harmonic transition-state theory on r2SCAN+rVV10//rev-vdW-DF2 gives CH₃OH(ads) → CH₃(ads) + OH(ads) on Mo/Si-terminated t-MoSi₂(110) (remark: the same calculation in rev-vdW-DF2 missed its lab check on barriers) a log10 kf(200 °C) in s⁻¹ of -2.6, a log10 kf(300 °C) in s⁻¹ of 0.3, a log10 kf(400 °C) in s⁻¹ of 2.3, a base-10 logarithm of the per-site reverse rate constant in s⁻¹ at 300 °C and unit coverages of -6.3 and a log10 of the reactive sticking coefficient at 300 °C of -8.0. RPBE on r2SCAN geometries gives an La atom dissolved interstitially in amorphous ZrB₂ (starting positions at the largest voids, after relaxation, mean over sites) (remark: the same calculation in r2SCAN missed its lab check; a learned potential made the glass; other atoms move most in some hops; single hops understate the barrier to diffusion) a min Em (single hop) of 2.17 eV and a dissolution energy at the saddle point of the lowest-barrier hop, relative to bulk La of 4.25 eV. optB88-vdW//rev-vdW-DF2 predicts that Ni-terminated δ-Ni₂Si(100) (axes b < a < c) precovered with 13.4 Si per nm² with adsorbed atomic H (slab area 1.05 × 10⁻¹⁴ cm² per cell) (remark: the same calculation in rev-vdW-DF2 missed its lab check on clean surfaces; the surface itself rearranges) has a ΔEf (vs. H₂(g)) of -0.63 eV and a change in adsorption energy relative to the clean surface (positive = weaker binding) of -0.42 eV. RPBE//rev-vdW-DF2 predicts that the elementary step Co(CO)₃(NO)* → Co(CO)₃* + NO* on CoSi₂(110) with mixed Co/Si termination (remark: the saddle has no imaginary mode on a rigid slab; it probably has a faster way to split; the top lies below the separated reactants or products) has an apparent activation barrier, referenced to the gas-phase reactant of -0.95 eV.